{"compound": "BaSrMg4As4", "space_group": "P-3m1", "method": "PET-MAD-S 1.6 (machine-learned potential)", "average volume per atom [A^3/atom]": 26.1}
{"compound": "SiO2", "space_group": "P6222", "system": "+1.5% biaxial strain in the (0001) plane", "method": "PET-OMat-S (machine-learned potential)", "lowest optical phonon frequency at Γ (imaginary shown as negative) [cm^-1]": -69.52}
{"compound": "GeTeO₄", "space_group": "Cmmm, no. 65", "system": "under 15 GPa", "method": "DFT (PBEsol)", "remark": "doubtful: the gap is so narrow that the bands may be inverted", "reciprocal of the direction-averaged inverse hole effective mass [m₀]": 0.571}
{"compound": "ordered PbHf₀.₅Ti₀.₅O₃", "space_group": "P4mm, no. 99", "method": "DFT (PBE)", "reciprocal of the direction-averaged inverse hole effective mass [m₀]": 0.500}